Calculated properties

free-standing (01-11) film of 6 cation layers cut from hexagonal (P-3m1) La2O3, indexed on a 3.9 × 3.9 × 6.1 Å cell, 2×1 cell, with 3 × (O replaced by NH) on each face per 55 Å² cell by one-shot HSE06 on r2SCAN+rVV10 orbitals and geometries (remark: not checked against measurements; sensitive to the arrangement of H; the k-mesh can miss a band edge) → IP (average of both sides) 4.59 eV, electron affinity referenced to the mean vacuum level of the two surfaces 1.09 eV, computed band-gap energy (counting any surface states) 3.50 eV
HfO₂ (hafnium oxide) (Pca2₁), Hᵢ center, charge -1, C1 symmetry, atom: the defect's H, with 3 Hf and 5 O as neighbours by r²SCAN → largest wavenumber from the one-atom partial Hessian (rest of the lattice frozen) 1583 cm^-1, Einstein-oscillator wavenumber ν̃_E for one atom vibrating along its second-stiffest axis in an otherwise rigid lattice 1316 cm^-1, single-atom vibrational frequency in the softest direction with all other atoms frozen 1076 cm^-1
GaAs:O (F-43m, N_O = 6.9×10²⁰ cm⁻³, 3.12% of As sites), periodic array of neutral dopants, at the undoped r2SCAN lattice, no spin-orbit coupling by TASK on r2SCAN geometries (remark: not checked against measurements; its carriers are neither clearly free nor bound) → valence-band shift ΔEv relative to the undoped crystal, aligned at the host cores -0.079 eV, valence-band-edge spectral weight after doping 92 %, O contribution to the valence band maximum 1.1 %
Ag₃O (silver oxide) (P-31m), r2SCAN structure by LAK + Boltzmann transport with a constant mean free path (remark: the same calculation in r2SCAN missed its lab check; it has a gap, or nearly one, in some functional, so may be no metal; a component's sign depends on the scattering that is assumed) → low-field Hall coefficient R0 for H ∥ a at T = 295 K -56.3 ×10⁻¹⁰ m³/C, low-field ordinary RH (295 K, H ∥ c) 12.7 ×10⁻¹⁰ m³/C, ordinary RH at 295 K (low-field limit, directional average, negative if electron-like) -33.3 ×10⁻¹⁰ m³/C